Relaxed structures from a DFT study of TiCl4 adsorbed on Al-terminated Al3Ti(110) precovered with 3.6 CH3CH(CH2)CH3 per nm²

They can include metastable forms and reference structures, such as a clean host or a free molecule. Learned potentials proposed many of the starting structures, and made any amorphous part.

A slab (Al66C20Cl4H45Ti19, net moment 0.2 μB), relaxed in rev-vdW-DF2 with the first 48 atoms held:
154
Lattice="10.842 0 0 -2.7105 12.9145 0 0 0 27.5" pbc="T T F"
Al 1.355 2.152 6
Al 4.066 2.152 6
Al 6.776 2.152 6
Al 9.487 2.152 6
Al -1.355 6.457 6
Al 1.355 6.457 6
Al 4.066 6.457 6
Al 6.776 6.457 6
Al -1.355 10.762 6
Al 1.355 10.762 6
Al 4.066 10.762 6
Al 6.776 10.762 6
Al 0 0 7.355
Ti 2.711 0 7.355
Al 5.421 0 7.355
Ti 8.132 0 7.355
Ti 0 4.305 7.355
Al 2.71 4.305 7.355
Ti 5.421 4.305 7.355
Al 8.132 4.305 7.355
Al 0 8.61 7.355
Ti 2.711 8.61 7.355
Al 5.421 8.61 7.355
Ti 8.131 8.61 7.355
Al 1.355 2.152 8.71
Al 4.066 2.152 8.71
Al 6.776 2.152 8.71
Al 9.487 2.152 8.71
Al -1.355 6.457 8.71
Al 1.355 6.457 8.71
Al 4.066 6.457 8.71
Al 6.776 6.457 8.71
Al -1.355 10.762 8.71
Al 1.355 10.762 8.71
Al 4.066 10.762 8.71
Al 6.776 10.762 8.71
Ti 0 0 10.066
Al 2.711 0 10.066
Ti 5.421 0 10.066
Al 8.132 0 10.066
Al 0 4.305 10.066
Ti 2.71 4.305 10.066
Al 5.421 4.305 10.066
Ti 8.132 4.305 10.066
Ti 0 8.61 10.066
Al 2.711 8.61 10.066
Ti 5.421 8.61 10.066
Al 8.131 8.61 10.066
Al 4.049 2.156 11.335
Al 9.472 2.154 11.321
Al 4.061 6.457 11.319
Al 9.483 6.458 11.336
Al -1.331 10.761 11.354
Al 1.377 10.766 11.403
Al 4.08 10.762 11.362
Al 1.333 2.139 11.496
Al 6.76 2.151 11.486
Al 1.354 6.45 11.489
Al 6.767 6.459 11.499
Al 6.798 10.772 11.483
Ti -0.055 4.295 12.739
Ti 5.366 4.303 12.734
Ti 8.174 8.62 12.75
Ti 5.428 12.91 12.739
Ti 2.738 8.623 12.754
Ti 0.026 12.906 12.752
Al 5.445 0.042 12.97
Al 2.643 4.298 12.979
Al 8.063 4.309 12.988
Al 0.04 8.569 12.987
Al 5.465 8.633 12.994
Al -2.696 12.888 12.981
Al 9.475 2.136 13.911
Al 4.051 2.153 13.944
Al 4.054 6.454 13.908
Al 9.466 6.455 13.938
Al -1.304 10.761 13.986
Al 4.062 10.793 13.989
Al 1.379 10.753 14.061
Al 1.359 2.16 14.358
Al 6.763 2.205 14.354
Al 1.335 6.437 14.351
Al 6.768 6.51 14.363
Al 6.814 10.704 14.356
H -0.614 8.114 16.22
H 4.846 8.359 16.178
H -1.325 10.415 16.2
C 6.749 1.941 16.361
C 1.096 2.087 16.364
H 3.738 2.979 16.419
H 8.873 3.768 16.419
H 4.525 5.863 16.438
C 1.471 6.258 16.361
C 6.654 6.25 16.365
C 6.644 11.007 16.354
H 6.178 0.999 16.48
H 8.8 1.26 16.503
H 0.23 1.407 16.491
H 7.023 5.216 16.488
H 1.969 5.28 16.499
H 6.662 12.108 16.473
H 5.615 10.701 16.626
H 0.734 3.087 16.669
H -0.578 5.666 16.741
H 2.182 7.022 16.724
H 6.127 2.734 16.812
H 2.688 0.716 16.899
H 7.396 6.904 16.861
H -1.757 11.976 16.964
C 8.082 1.846 17.119
C 5.29 6.397 17.052
C -1.779 10.883 17.1
C 0.188 6.326 17.2
C -0.365 7.75 17.232
C 4.877 7.864 17.164
H 7.646 9.277 17.176
C 2.23 1.643 17.301
C 7.643 10.373 17.331
C 3.321 2.705 17.409
C 8.689 3.226 17.363
Cl 2.039 11.279 17.477
H 3.887 7.977 17.633
H 0.386 8.441 17.653
H 5.602 8.408 17.789
H 9.645 3.153 17.901
H 2.918 3.632 17.85
H -1.274 7.82 17.851
H -1.103 10.623 17.926
H 4.156 2.361 18.038
H 8.006 3.842 17.973
H 7.536 0.084 18.291
C 7.915 1.105 18.448
H 5.535 4.671 18.377
C 5.281 5.74 18.438
H 0.81 4.791 18.632
C 0.434 5.825 18.629
H 0.906 0.558 18.676
C 1.683 1.337 18.703
C 7.23 10.643 18.785
H 4.293 5.831 18.918
H 8.872 1.036 18.992
H 6.198 10.314 18.975
H 7.279 11.722 19.007
H 7.197 1.636 19.095
H 1.231 2.243 19.142
H 6.022 6.228 19.093
H 1.184 6.458 19.134
H -0.491 5.853 19.228
H 2.482 1 19.383
H 7.895 10.123 19.493
Ti 2.046 11.036 19.686
Cl 3.641 9.642 20.256
Cl 0.125 10.206 20.352
Cl 5.065 0.07 20.642

A slab (Al66C20Cl4H45Ti19), relaxed in rev-vdW-DF2 with the first 48 atoms held:
154
Lattice="10.842 0 0 -2.7105 12.9145 0 0 0 27.5" pbc="T T F"
Al 1.355 2.152 6
Al 4.066 2.152 6
Al 6.776 2.152 6
Al 9.487 2.152 6
Al -1.355 6.457 6
Al 1.355 6.457 6
Al 4.066 6.457 6
Al 6.776 6.457 6
Al -1.355 10.762 6
Al 1.355 10.762 6
Al 4.066 10.762 6
Al 6.776 10.762 6
Al 0 0 7.355
Ti 2.711 0 7.355
Al 5.421 0 7.355
Ti 8.132 0 7.355
Ti 0 4.305 7.355
Al 2.71 4.305 7.355
Ti 5.421 4.305 7.355
Al 8.132 4.305 7.355
Al 0 8.61 7.355
Ti 2.711 8.61 7.355
Al 5.421 8.61 7.355
Ti 8.131 8.61 7.355
Al 1.355 2.152 8.71
Al 4.066 2.152 8.71
Al 6.776 2.152 8.71
Al 9.487 2.152 8.71
Al -1.355 6.457 8.71
Al 1.355 6.457 8.71
Al 4.066 6.457 8.71
Al 6.776 6.457 8.71
Al -1.355 10.762 8.71
Al 1.355 10.762 8.71
Al 4.066 10.762 8.71
Al 6.776 10.762 8.71
Ti 0 0 10.066
Al 2.711 0 10.066
Ti 5.421 0 10.066
Al 8.132 0 10.066
Al 0 4.305 10.066
Ti 2.71 4.305 10.066
Al 5.421 4.305 10.066
Ti 8.132 4.305 10.066
Ti 0 8.61 10.066
Al 2.711 8.61 10.066
Ti 5.421 8.61 10.066
Al 8.131 8.61 10.066
Al 1.353 2.155 11.28
Al 1.36 6.463 11.311
Al -1.347 6.464 11.362
Al 6.787 6.452 11.363
Al -1.353 10.764 11.37
Al 1.363 10.776 11.368
Al 4.04 10.776 11.409
Al 6.757 10.757 11.396
Al 9.509 2.137 11.484
Al 4.05 2.16 11.472
Al 6.785 2.162 11.463
Al 4.063 6.449 11.46
Ti 0.023 4.355 12.723
Ti 2.695 8.578 12.709
Ti -0.017 12.898 12.74
Ti 5.424 4.323 12.755
Ti 8.142 8.623 12.82
Ti 5.404 12.888 12.757
Al 2.732 4.347 12.919
Al 0.017 8.649 12.888
Al 8.112 12.877 12.946
Al 5.417 0.218 13.03
Al 8.152 4.23 13.032
Al 5.385 8.603 12.966
Al 1.305 2.18 13.845
Al 1.356 6.487 13.914
Al -1.319 6.419 14.034
Al 6.763 6.449 14.024
Al 1.417 10.864 14.019
Al -1.304 10.792 14.064
Al 6.727 10.786 14.116
Al 4.017 10.854 14.084
Al 9.457 1.99 14.294
Al 3.99 2.347 14.357
Al 4 6.508 14.375
Al 6.746 2.407 14.52
Ti 8.251 8.613 15.531
H 1.879 9.55 15.772
C 2.681 10.324 15.793
H 3.085 4.906 16.009
H 3.558 9.657 15.962
H 2.57 0.99 16.107
H 0.518 2.009 16.099
C 3.468 1.623 16.213
C 10.259 1.936 16.171
H -2.122 12.445 16.168
H 4.292 0.886 16.268
C 3.807 5.709 16.251
Cl -0.981 6.999 16.27
Cl 6.711 6.976 16.279
Cl -0.9 10.138 16.316
H 8.618 4.543 16.356
H 4.767 5.185 16.366
Cl 6.613 10.156 16.397
H 4.17 12.531 16.429
C 6.844 2.405 16.585
H 9.979 2.914 16.583
H 9.083 0.184 16.732
H 1.813 7.606 16.791
H 1.701 11.982 16.767
H 7.681 1.75 16.855
H 5.941 1.843 16.865
H 1.758 3.722 16.94
H 6.167 4.409 16.979
C 2.493 11.251 17.012
C 9.938 0.762 17.131
H 1.271 5.963 17.206
C -2.42 12.741 17.184
C 3.784 12.003 17.317
C 6.897 3.706 17.412
C 8.253 4.396 17.384
C 3.417 2.402 17.54
H 4.21 3.166 17.518
C 1.926 6.787 17.522
H 4.402 8.257 17.482
H 1.154 0.325 17.646
C 3.372 6.322 17.594
H 4.558 11.297 17.654
C 2.095 3.125 17.8
H 8.21 11.833 17.763
H 9.004 3.817 17.94
H 8.195 5.382 17.864
H 1.299 2.41 18.037
H 1.134 9.888 18.075
H 3.644 12.746 18.115
C 4.267 7.414 18.18
H 3.404 5.491 18.327
C 2.039 10.483 18.259
H 5.263 7.032 18.44
H 1.558 7.157 18.492
C 9.588 1.173 18.568
H 8.672 1.769 18.627
H 2.832 9.801 18.601
H 2.948 0.633 18.73
H 4.685 1.003 18.666
C 3.684 1.453 18.721
H 2.191 3.798 18.666
C 6.506 3.524 18.891
H 10.402 1.757 19.026
H 5.496 3.125 19.022
H 3.814 7.807 19.104
H 1.823 11.188 19.078
H 9.438 0.271 19.185
H 7.201 2.846 19.41
H 6.552 4.497 19.409
H 3.604 1.982 19.686

A slab (Al66C20Cl4H45Ti19), relaxed in rev-vdW-DF2 with the first 48 atoms held:
154
Lattice="10.842 0 0 -2.7105 12.9145 0 0 0 27.5" pbc="T T F"
Al 1.355 2.152 6
Al 4.066 2.152 6
Al 6.776 2.152 6
Al 9.487 2.152 6
Al -1.355 6.457 6
Al 1.355 6.457 6
Al 4.066 6.457 6
Al 6.776 6.457 6
Al -1.355 10.762 6
Al 1.355 10.762 6
Al 4.066 10.762 6
Al 6.776 10.762 6
Al 0 0 7.355
Ti 2.711 0 7.355
Al 5.421 0 7.355
Ti 8.132 0 7.355
Ti 0 4.305 7.355
Al 2.71 4.305 7.355
Ti 5.421 4.305 7.355
Al 8.132 4.305 7.355
Al 0 8.61 7.355
Ti 2.711 8.61 7.355
Al 5.421 8.61 7.355
Ti 8.131 8.61 7.355
Al 1.355 2.152 8.71
Al 4.066 2.152 8.71
Al 6.776 2.152 8.71
Al 9.487 2.152 8.71
Al -1.355 6.457 8.71
Al 1.355 6.457 8.71
Al 4.066 6.457 8.71
Al 6.776 6.457 8.71
Al -1.355 10.762 8.71
Al 1.355 10.762 8.71
Al 4.066 10.762 8.71
Al 6.776 10.762 8.71
Ti 0 0 10.066
Al 2.711 0 10.066
Ti 5.421 0 10.066
Al 8.132 0 10.066
Al 0 4.305 10.066
Ti 2.71 4.305 10.066
Al 5.421 4.305 10.066
Ti 8.132 4.305 10.066
Ti 0 8.61 10.066
Al 2.711 8.61 10.066
Ti 5.421 8.61 10.066
Al 8.131 8.61 10.066
Al 1.352 2.155 11.28
Al 1.359 6.463 11.311
Al -1.347 6.464 11.363
Al 6.787 6.451 11.363
Al -1.354 10.763 11.37
Al 1.363 10.776 11.369
Al 4.04 10.776 11.407
Al 6.756 10.757 11.397
Al 9.508 2.136 11.486
Al 4.049 2.159 11.472
Al 6.783 2.161 11.463
Al 4.062 6.448 11.459
Ti 0.021 4.354 12.723
Ti 2.693 8.577 12.709
Ti -0.02 12.896 12.74
Ti 5.422 4.322 12.754
Ti 8.141 8.622 12.82
Ti 5.401 12.887 12.757
Al 2.73 4.345 12.917
Al 0.016 8.648 12.888
Al 8.11 12.876 12.947
Al 5.414 0.215 13.029
Al 8.151 4.228 13.033
Al 5.383 8.601 12.965
Al 1.301 2.18 13.844
Al 1.354 6.486 13.914
Al -1.321 6.418 14.035
Al 6.761 6.448 14.023
Al 1.414 10.862 14.021
Al -1.307 10.79 14.065
Al 6.725 10.784 14.116
Al 4.014 10.851 14.082
Al 9.453 1.986 14.298
Al 3.987 2.344 14.354
Al 3.998 6.505 14.373
Al 6.742 2.406 14.521
Ti 8.246 8.611 15.532
H 1.878 9.534 15.769
C 2.672 10.316 15.791
H 3.079 4.896 15.999
H 3.556 9.656 15.956
H 2.556 0.985 16.098
H 0.504 2.001 16.105
C 3.457 1.613 16.206
C 10.245 1.93 16.178
C 3.801 5.697 16.245
H -2.144 12.435 16.172
H 4.278 0.873 16.26
Cl -0.987 6.996 16.272
Cl 6.707 6.972 16.278
Cl -0.906 10.136 16.318
H 8.611 4.539 16.366
H 4.761 5.173 16.358
Cl 6.604 10.149 16.396
H 4.147 12.531 16.428
C 6.833 2.403 16.587
H 9.966 2.908 16.59
H 9.065 0.18 16.738
H 1.808 7.592 16.792
H 1.683 11.964 16.773
H 7.669 1.746 16.859
H 5.928 1.842 16.863
H 1.749 3.712 16.941
H 6.159 4.408 16.981
C 2.48 11.238 17.013
C 9.922 0.756 17.137
H 1.265 5.948 17.199
C -2.438 12.733 17.189
C 3.768 11.996 17.315
C 6.886 3.703 17.415
C 8.243 4.392 17.392
C 3.407 2.39 17.535
H 4.2 3.153 17.515
C 1.92 6.77 17.519
H 4.395 8.24 17.484
H 1.139 0.316 17.647
C 3.366 6.305 17.59
H 4.548 11.294 17.646
C 2.086 3.113 17.799
H 8.192 11.827 17.77
H 8.991 3.811 17.95
H 8.184 5.377 17.873
H 1.29 2.398 18.035
H 1.135 9.861 18.076
H 3.627 12.735 18.117
C 4.261 7.396 18.179
H 3.398 5.471 18.32
C 2.036 10.462 18.259
H 5.257 7.013 18.438
H 1.551 7.135 18.491
C 9.575 1.168 18.574
H 8.659 1.765 18.634
H 2.834 9.786 18.597
H 2.942 0.616 18.72
H 4.677 0.991 18.659
C 3.675 1.438 18.714
H 2.183 3.784 18.667
C 6.49 3.52 18.892
H 10.39 1.752 19.03
H 5.478 3.123 19.02
H 3.808 7.785 19.105
H 1.816 11.163 19.08
H 9.425 0.268 19.192
H 7.181 2.839 19.413
H 6.537 4.491 19.413
H 3.593 1.964 19.68

A slab (Al66C20Cl4H45Ti19), relaxed in rev-vdW-DF2 with the first 48 atoms held:
154
Lattice="10.842 0 0 -2.7105 12.9145 0 0 0 27.5" pbc="T T F"
Al 1.355 2.152 6
Al 4.066 2.152 6
Al 6.776 2.152 6
Al 9.487 2.152 6
Al -1.355 6.457 6
Al 1.355 6.457 6
Al 4.066 6.457 6
Al 6.776 6.457 6
Al -1.355 10.762 6
Al 1.355 10.762 6
Al 4.066 10.762 6
Al 6.776 10.762 6
Al 0 0 7.355
Ti 2.711 0 7.355
Al 5.421 0 7.355
Ti 8.132 0 7.355
Ti 0 4.305 7.355
Al 2.71 4.305 7.355
Ti 5.421 4.305 7.355
Al 8.132 4.305 7.355
Al 0 8.61 7.355
Ti 2.711 8.61 7.355
Al 5.421 8.61 7.355
Ti 8.131 8.61 7.355
Al 1.355 2.152 8.71
Al 4.066 2.152 8.71
Al 6.776 2.152 8.71
Al 9.487 2.152 8.71
Al -1.355 6.457 8.71
Al 1.355 6.457 8.71
Al 4.066 6.457 8.71
Al 6.776 6.457 8.71
Al -1.355 10.762 8.71
Al 1.355 10.762 8.71
Al 4.066 10.762 8.71
Al 6.776 10.762 8.71
Ti 0 0 10.066
Al 2.711 0 10.066
Ti 5.421 0 10.066
Al 8.132 0 10.066
Al 0 4.305 10.066
Ti 2.71 4.305 10.066
Al 5.421 4.305 10.066
Ti 8.132 4.305 10.066
Ti 0 8.61 10.066
Al 2.711 8.61 10.066
Ti 5.421 8.61 10.066
Al 8.131 8.61 10.066
Al 1.354 2.155 11.281
Al 1.361 6.464 11.312
Al -1.346 6.465 11.362
Al 6.788 6.452 11.364
Al -1.352 10.764 11.37
Al 1.364 10.777 11.368
Al 4.041 10.777 11.408
Al 6.758 10.758 11.397
Al 9.51 2.138 11.486
Al 4.05 2.161 11.473
Al 6.786 2.162 11.463
Al 4.064 6.449 11.46
Ti 0.025 4.355 12.724
Ti 2.696 8.579 12.709
Ti -0.015 12.899 12.74
Ti 5.426 4.324 12.755
Ti 8.145 8.625 12.82
Ti 5.405 12.889 12.757
Al 2.735 4.348 12.922
Al 0.02 8.65 12.888
Al 8.114 12.879 12.946
Al 5.419 0.22 13.031
Al 8.155 4.231 13.032
Al 5.387 8.604 12.966
Al 1.307 2.181 13.846
Al 1.359 6.489 13.914
Al -1.317 6.421 14.033
Al 6.766 6.452 14.026
Al 1.42 10.865 14.019
Al -1.301 10.795 14.064
Al 6.73 10.787 14.117
Al 4.02 10.854 14.083
Al 9.458 1.987 14.3
Al 3.992 2.347 14.359
Al 4.003 6.512 14.379
Al 6.749 2.413 14.522
Ti 8.259 8.618 15.531
H 1.883 9.557 15.777
C 2.684 10.332 15.794
H 3.087 4.92 16.02
H 3.562 9.666 15.964
H 2.58 0.992 16.118
H 0.526 1.988 16.093
C 3.476 1.629 16.219
C 10.265 1.93 16.175
H -2.122 12.439 16.192
H 4.304 0.898 16.28
C 3.812 5.721 16.259
Cl -0.967 7.008 16.265
Cl 6.724 6.98 16.281
Cl -0.893 10.145 16.316
H 8.649 4.54 16.353
H 4.771 5.194 16.374
Cl 6.619 10.159 16.398
H 4.164 12.551 16.409
C 6.85 2.422 16.587
H 10.003 2.914 16.586
H 9.084 0.185 16.748
H 1.821 7.619 16.799
H 1.701 11.99 16.762
H 7.683 1.763 16.862
H 5.943 1.868 16.873
H 1.754 3.724 16.925
H 6.195 4.437 16.962
C 2.497 11.265 17.008
C 9.939 0.764 17.144
H 1.279 5.98 17.226
C -2.421 12.741 17.206
C 3.786 12.024 17.301
C 6.913 3.729 17.405
C 8.278 4.403 17.38
C 3.42 2.421 17.538
H 4.209 3.189 17.509
C 1.937 6.804 17.534
H 4.415 8.271 17.48
C 3.382 6.338 17.601
H 4.566 11.323 17.636
H 1.154 0.327 17.666
C 2.095 3.138 17.792
H 8.207 11.838 17.79
H 9.019 3.817 17.942
H 8.228 5.391 17.855
H 1.303 2.421 18.035
H 1.148 9.905 18.087
H 3.647 12.769 18.097
C 4.281 7.431 18.181
H 3.416 5.508 18.336
C 2.053 10.502 18.262
H 5.277 7.049 18.441
H 1.573 7.179 18.504
C 9.589 1.188 18.577
H 8.671 1.782 18.632
H 2.849 9.824 18.602
H 2.963 0.661 18.747
H 4.697 1.04 18.678
C 3.694 1.485 18.729
H 2.185 3.821 18.651
C 6.511 3.562 18.883
H 10.402 1.778 19.03
H 5.49 3.192 19.01
H 3.831 7.827 19.105
H 1.841 11.212 19.077
H 9.441 0.292 19.203
H 7.185 2.867 19.407
H 6.581 4.535 19.398
H 3.612 2.024 19.688

A slab (Al66C20Cl4H45Ti19, net moment 0.2 μB), relaxed in rev-vdW-DF2 with the first 48 atoms held:
154
Lattice="10.842 0 0 -2.7105 12.9145 0 0 0 27.5" pbc="T T F"
Al 1.355 2.152 6
Al 4.066 2.152 6
Al 6.776 2.152 6
Al 9.487 2.152 6
Al -1.355 6.457 6
Al 1.355 6.457 6
Al 4.066 6.457 6
Al 6.776 6.457 6
Al -1.355 10.762 6
Al 1.355 10.762 6
Al 4.066 10.762 6
Al 6.776 10.762 6
Al 0 0 7.355
Ti 2.711 0 7.355
Al 5.421 0 7.355
Ti 8.132 0 7.355
Ti 0 4.305 7.355
Al 2.71 4.305 7.355
Ti 5.421 4.305 7.355
Al 8.132 4.305 7.355
Al 0 8.61 7.355
Ti 2.711 8.61 7.355
Al 5.421 8.61 7.355
Ti 8.131 8.61 7.355
Al 1.355 2.152 8.71
Al 4.066 2.152 8.71
Al 6.776 2.152 8.71
Al 9.487 2.152 8.71
Al -1.355 6.457 8.71
Al 1.355 6.457 8.71
Al 4.066 6.457 8.71
Al 6.776 6.457 8.71
Al -1.355 10.762 8.71
Al 1.355 10.762 8.71
Al 4.066 10.762 8.71
Al 6.776 10.762 8.71
Ti 0 0 10.066
Al 2.711 0 10.066
Ti 5.421 0 10.066
Al 8.132 0 10.066
Al 0 4.305 10.066
Ti 2.71 4.305 10.066
Al 5.421 4.305 10.066
Ti 8.132 4.305 10.066
Ti 0 8.61 10.066
Al 2.711 8.61 10.066
Ti 5.421 8.61 10.066
Al 8.131 8.61 10.066
Al 4.05 2.158 11.335
Al 9.473 2.154 11.319
Al 4.058 6.458 11.319
Al 9.48 6.46 11.331
Al -1.329 10.761 11.355
Al 1.377 10.768 11.4
Al 4.08 10.763 11.366
Al 1.334 2.138 11.493
Al 6.761 2.153 11.486
Al 1.352 6.447 11.492
Al 6.765 6.46 11.499
Al 6.798 10.77 11.483
Ti -0.056 4.292 12.738
Ti 5.363 4.309 12.735
Ti 8.174 8.619 12.748
Ti 0.027 12.909 12.749
Ti 5.429 12.91 12.741
Ti 2.736 8.624 12.757
Al 5.448 0.047 12.97
Al 2.641 4.3 12.978
Al 8.064 4.315 12.983
Al 0.043 8.575 12.995
Al 5.465 8.638 12.996
Al -2.697 12.882 12.98
Al 9.475 2.134 13.908
Al 4.055 2.157 13.944
Al 4.047 6.464 13.906
Al 9.467 6.467 13.932
Al -1.301 10.763 13.987
Al 4.062 10.799 13.997
Al 1.379 10.768 14.052
Al 1.36 2.148 14.344
Al 6.763 2.221 14.354
Al 1.327 6.434 14.36
Al 6.756 6.499 14.366
Al 6.816 10.695 14.364
H -1.34 10.225 16.199
C 1.1 1.998 16.345
H 4.673 8.102 16.33
H 0.702 8.819 16.252
H 0.315 1.222 16.448
C 6.79 1.954 16.36
H 3.667 3.113 16.378
H 8.964 3.744 16.427
C 1.474 6.064 16.36
C 6.752 6.22 16.367
C 6.653 10.937 16.372
H 6.207 1.02 16.477
H 8.835 1.243 16.457
H 1.1 5.031 16.473
H 7.254 5.241 16.46
H -1.153 7.148 16.488
H 6.688 12.034 16.528
H 4.693 5.587 16.557
H 2.56 6.015 16.555
H 5.618 10.639 16.632
H 0.632 2.941 16.68
H 6.184 2.751 16.826
H 7.429 6.956 16.835
H 2.805 0.774 16.864
H -1.694 11.799 16.986
C 8.134 1.825 17.096
C 5.424 6.197 17.133
H 2.243 8.621 17.113
C -1.768 10.705 17.106
C 1.16 8.45 17.188
H 7.592 9.162 17.171
C 2.276 1.659 17.27
C 4.861 7.608 17.3
C 7.634 10.256 17.336
C 3.274 2.811 17.368
C 8.761 3.192 17.362
C -0.702 6.806 17.441
C 0.813 6.98 17.398
H -0.996 5.757 17.596
Cl 2.049 11.806 17.603
H 2.793 3.704 17.802
H 9.71 3.093 17.91
H 3.921 7.598 17.87
H 5.577 8.233 17.857
H -1.104 10.408 17.93
H 4.134 2.543 18
H 8.084 3.808 17.974
H 0.769 9.065 18.012
H 7.59 0.046 18.244
H -1.157 7.413 18.242
C 7.982 1.06 18.413
H 5.92 4.498 18.425
H 1.204 6.684 18.395
C 5.576 5.54 18.51
H 1.081 0.454 18.663
C 1.772 1.31 18.677
C 7.238 10.527 18.795
H 8.949 0.97 18.936
H 6.193 10.241 18.985
H 7.335 11.6 19.028
H 7.283 1.586 19.083
H 1.234 2.17 19.112
H 4.62 5.536 19.059
H 6.313 6.092 19.117
H 2.605 1.065 19.355
H 7.882 9.971 19.495
Ti 2.067 11.394 19.778
Cl 3.563 9.842 20.191
Cl 0.097 10.682 20.442
Cl 5.255 0.317 20.873

A slab (Al66C20Cl4H45Ti19, net moment 0.4 μB), relaxed in rev-vdW-DF2 with the first 48 atoms held:
154
Lattice="10.842 0 0 -2.7105 12.9145 0 0 0 27.5" pbc="T T F"
Al 1.355 2.152 6
Al 4.066 2.152 6
Al 6.776 2.152 6
Al 9.487 2.152 6
Al -1.355 6.457 6
Al 1.355 6.457 6
Al 4.066 6.457 6
Al 6.776 6.457 6
Al -1.355 10.762 6
Al 1.355 10.762 6
Al 4.066 10.762 6
Al 6.776 10.762 6
Al 0 0 7.355
Ti 2.711 0 7.355
Al 5.421 0 7.355
Ti 8.132 0 7.355
Ti 0 4.305 7.355
Al 2.71 4.305 7.355
Ti 5.421 4.305 7.355
Al 8.132 4.305 7.355
Al 0 8.61 7.355
Ti 2.711 8.61 7.355
Al 5.421 8.61 7.355
Ti 8.131 8.61 7.355
Al 1.355 2.152 8.71
Al 4.066 2.152 8.71
Al 6.776 2.152 8.71
Al 9.487 2.152 8.71
Al -1.355 6.457 8.71
Al 1.355 6.457 8.71
Al 4.066 6.457 8.71
Al 6.776 6.457 8.71
Al -1.355 10.762 8.71
Al 1.355 10.762 8.71
Al 4.066 10.762 8.71
Al 6.776 10.762 8.71
Ti 0 0 10.066
Al 2.711 0 10.066
Ti 5.421 0 10.066
Al 8.132 0 10.066
Al 0 4.305 10.066
Ti 2.71 4.305 10.066
Al 5.421 4.305 10.066
Ti 8.132 4.305 10.066
Ti 0 8.61 10.066
Al 2.711 8.61 10.066
Ti 5.421 8.61 10.066
Al 8.131 8.61 10.066
Al 4.058 2.136 11.331
Al 9.478 2.145 11.322
Al 4.065 6.464 11.322
Al 9.478 6.46 11.33
Al -1.335 10.764 11.342
Al 1.376 10.771 11.423
Al 4.08 10.77 11.386
Al 1.342 2.138 11.502
Al 6.761 2.154 11.484
Al 1.356 6.452 11.465
Al 6.762 6.47 11.502
Al 6.813 10.778 11.487
Ti -0.065 4.32 12.727
Ti 5.377 4.325 12.728
Ti 2.738 8.589 12.739
Ti 8.168 8.601 12.725
Ti 0.04 12.907 12.85
Ti 5.45 12.912 12.751
Al 5.471 0.02 12.89
Al 2.641 4.339 12.942
Al 0.033 8.502 12.931
Al 8.058 4.322 13.004
Al 5.456 8.661 13.017
Al -2.676 12.907 13.023
Al 9.464 2.148 13.908
Al 4.083 2.244 13.918
Al 4.054 6.458 13.915
Al 9.436 6.455 13.945
Al -1.315 10.668 13.952
Al 1.375 10.611 14.056
Al 4.045 10.83 14.125
Al 1.318 2.324 14.346
Al 6.843 10.766 14.341
Al 6.774 2.203 14.351
Al 1.293 6.377 14.353
Al 6.734 6.51 14.387
Cl 3.398 0.272 15.561
C 0.954 2.485 16.335
H 0.501 3.493 16.343
H 8.82 3.805 16.348
H 9.523 6.259 16.309
C 1.537 6.601 16.347
H 4.523 8.195 16.303
C 6.713 1.99 16.36
H 3.642 3.209 16.434
C 6.684 6.442 16.408
C 6.933 10.646 16.357
H -1.911 12.524 16.358
H 6.152 1.048 16.491
H 0.106 1.792 16.494
H 2.527 6.15 16.538
H 1.688 7.689 16.459
H 6.355 9.724 16.54
H 8.749 1.293 16.599
H 7.275 5.534 16.612
H 4.667 5.687 16.625
H -1.838 10.01 16.569
Cl 3.903 11.07 16.636
H 6.062 2.782 16.776
H 7.284 7.287 16.788
H 6.333 11.477 16.762
Ti 1.706 11.556 16.941
C 8.249 10.601 17.134
C 8.024 1.927 17.158
C 5.355 6.365 17.175
C -0.858 6.649 17.24
H -0.873 7.747 17.18
C 8.621 3.322 17.322
H 0.472 5 17.31
C 4.697 7.738 17.292
C -2.069 12.019 17.324
C 3.119 3.305 17.404
C 0.551 6.094 17.409
H 2.336 1.327 17.501
C 1.937 2.347 17.506
H 2.788 4.351 17.489
Cl 0.725 9.751 17.698
H 3.729 7.688 17.812
H 9.563 3.297 17.885
H 7.916 3.963 17.875
H 5.347 8.419 17.865
H -1.128 12.045 17.895
H 8.033 12.613 17.888
H 9.32 6.334 18.06
H 3.856 3.114 18.198
H 7.735 8.879 18.392
H 7.455 0.259 18.462
C 7.83 1.289 18.538
H 5.939 4.739 18.525
C 8.061 9.925 18.499
C 5.554 5.768 18.575
Cl 4.418 0.037 18.686
C 1.074 6.371 18.829
C 1.236 2.515 18.864
H 0.407 1.798 18.973
H 0.829 3.529 18.993
H 2.063 5.912 18.983
H 1.172 7.45 19.018
H 8.78 1.268 19.1
H 7.101 1.866 19.131
H 4.609 5.748 19.14
H 6.277 6.374 19.148
H -1.848 9.935 19.083
H 7.291 10.462 19.079
H 0.39 5.957 19.588
H 1.946 2.332 19.686
